Task: estimate the PET-MAD-S 1.6 (machine-learned potential) result for a sheet of WSeTe (+2.4% biaxial strain in its plane).
Answer: energy relative to the unstrained cell 12.32 meV/atom and mean in-plane stress, positive in tension 2.343 N/m

Q: What does DFT-LDA give for a free-standing 2D crystal of Ga3Te2Se (+4.5% in-plane biaxial strain)?
A: The energy relative to the unstrained cell is 28.26 meV/atom and the mean in-plane stress, positive in tension is 2.451 N/m.

Q: What does PET-MAD-S 1.6+D3(BJ) (machine-learned potential) give for YPtBi [F-43m] (uniaxial strain ε = +1% along [111])?
A: The energy relative to the unstrained cell is 0.735 meV/atom and the uniaxial stress, positive in tension is 0.958 GPa.

Q: What does SevenNet-l3i5 (machine-learned potential) give for Pb3ZrTi2O9 [P4mm] (ε_biax = +1.5% in the (001) plane)?
A: The energy relative to the unstrained cell is 1.499 meV/atom and the mean in-plane stress, positive in tension is 1.026 GPa.

Task: estimate the GFN1-xTB (tight binding) result for Ga4PAs3 [Pc] (ε_biax = +1% in the (010) plane).
Answer: energy relative to the unstrained cell 1.707 meV/atom and mean in-plane stress, positive in tension 1.156 GPa

Q: What does Tersoff (force field) give for SiGe [P-3m1] (ε_biax = +0.8% in the (11-20) plane)?
A: The energy relative to the unstrained cell is 1.534 meV/atom and the mean in-plane stress, positive in tension is 1.427 GPa.

Q: What does DFT (PBE) give for α-quartz GeO2 [P3121] (+2.4% biaxial strain in the (0001) plane)?
A: The energy relative to the unstrained cell is 3.492 meV/atom and the mean in-plane stress, positive in tension is 1.596 GPa.

Task: estimate the DFT (PBEsol) result for InAlSb2 [Pmn2_1] (ε_biax = +1.5% in the (100) plane).
Answer: energy relative to the unstrained cell 4.092 meV/atom and mean in-plane stress, positive in tension 1.373 GPa

Task: estimate the DFT (PBEsol) result for SrHfNi4Si4 [C2/m] (+3% biaxial strain in the (010) plane, other dimensions held) (remark: doubtful).
Answer: energy relative to the unstrained cell 25.27 meV/atom

Task: estimate the DFT (PBEsol) result for GeSi5C2 [R3m] (+2% biaxial strain in (0001), no Poisson relaxation) (remark: doubtful).
Answer: energy relative to the unstrained cell 5.521 meV/atom

Q: What does PET-MAD-S 1.6 (machine-learned potential) give for Sn4C3Ge [P3m1] (ε_biax = -1.5% in the (11-20) plane)?
A: The energy relative to the unstrained cell is 5.407 meV/atom and the mean in-plane stress, positive in tension is -3.158 GPa.

Q: What does PET-OMAD-S+D3(BJ) (machine-learned potential) give for a free-standing 2D crystal of LiBiCl4 (-0.75% in-plane biaxial strain)?
A: The energy relative to the unstrained cell is 0.407 meV/atom and the mean in-plane stress, positive in tension is -0.213 N/m.

Task: estimate the rigid-ion Morse (force field) result for SrCaZr2O6 [I-42m] (uniaxial strain ε = -2% along [001]).
Answer: energy relative to the unstrained cell 7.754 meV/atom and uniaxial stress, positive in tension -9.396 GPa

Task: estimate the CHGNet 0.3.0 (machine-learned potential) result for NbSi6C7 [R3m] (-1% biaxial strain in the (0001) plane).
Answer: energy relative to the unstrained cell 1.982 meV/atom and mean in-plane stress, positive in tension -2.830 GPa

Task: estimate the GFN1-xTB (tight binding) result for Ge5Si [P3m1] (+2.25% biaxial strain in (11-20), no Poisson relaxation).
Answer: energy relative to the unstrained cell 11.57 meV/atom and mean in-plane stress, positive in tension 3.187 GPa

Q: What does PET-OMat-S (machine-learned potential) give for Ti2Co3Al3 [P-4m2] (ε_biax = -0.75% in the (001) plane)?
A: The energy relative to the unstrained cell is 0.897 meV/atom and the mean in-plane stress, positive in tension is -1.464 GPa.